First-principles data

RPBE//rev-vdW-DF2 run on conversion of an adsorbed C5 ring to adsorbed CCCCC on Ru(10-15), ring-C5: a ring of bare carbon atoms finished: activation energy from the adsorbed reactant = 0.19 eV